Computed values

At the MS1 level, Mn substituting for Pt in B20 PtAl (P213) (12.5% Mn) shows an electronic DOS in a window of about ±0.4 eV centered on the Fermi energy of 0.241 states/eV per atom, a spin polarisation of the electronic states near the Fermi level of -50.50 %, a total spin moment per cell of 3.756 Bohr magnetons and a maximum site-projected spin moment of 3.591 Bohr magnetons.

According to r2SCAN, Ti2Nb6GaB7 (Fmm2) (middle pair) has an electronic DOS in a window of about ±0.4 eV centered on the Fermi energy of 0.292 states/eV per atom and an energy change ΔE on forming the pair from isolated defects of -0.261 eV.

At the HSE06 level, ScTe (P63/mmc) shows an electronic DOS in a window of about ±0.4 eV centered on the Fermi energy of 0.482 states/eV per atom.

According to PBEsol, titanium-site hafnium (Hf<sub>Ti</sub>) (site 2 of 2) in Ti<sub>2</sub>WMoC<sub>3</sub> (P1, #1) (1 out of 8) has an electronic DOS in a window of about ±0.4 eV centered on the Fermi energy of 0.357 states/eV per atom.

According to HSE12, palladium-site magnesium (Mg<sub>Pd</sub>) in cubic palladium diselenide (1 out of 8) has an electronic DOS in a window of about ±0.4 eV centered on the Fermi energy of 0.364 states/eV per atom.

According to HSE06, germanium-site indium (In<sub>Ge</sub>) in LaAuGe (P-6m2, #187) (1 out of 12) has an electronic DOS in a window of about ±0.4 eV centered on the Fermi energy of 0.447 states/eV per atom.

At the vdW-DF2 level, YPtGa<sub>4</sub> (P2<sub>1</sub>/m, #11) shows an electronic DOS in a window of about ±0.4 eV centered on the Fermi energy of 0.298 states/eV per atom.

According to WC, N substituting for S in Hf2CS (R3m) (25% N) has an electronic DOS in a window of about ±0.4 eV centered on the Fermi energy of 0.217 states/eV per atom.

At the HSE06 level, a neutral C vacancy (site 2 of 3) in Ti3Nb2Al2C3 (R3m) (40-atom cell) shows an electronic DOS in a window of about ±0.4 eV centered on the Fermi energy of 0.311 states/eV per atom.

According to WC, a neutral tellurium-on-germanium antisite (Te<sub>Ge</sub>) in Y<sub>3</sub>GeTe<sub>2</sub> (P-3m1, #164) (24 atoms/cell) has an electronic DOS in a window of about ±0.4 eV centered on the Fermi energy of 0.422 states/eV per atom.

At the rMS-RPBEl level, Ag<sub>8</sub>Au<sub>2</sub>Sn<sub>2</sub>Bi<sub>3</sub>Sb (Fmm2, #42) shows an electronic DOS in a window of about ±0.4 eV centered on the Fermi energy of 0.349 states/eV per atom.

According to HSE06, Hf<sub>3</sub>Co<sub>2</sub>Zn<sub>3</sub> (P31m, #157) has an electronic DOS in a window of about ±0.4 eV centered on the Fermi energy of 0.465 states/eV per atom.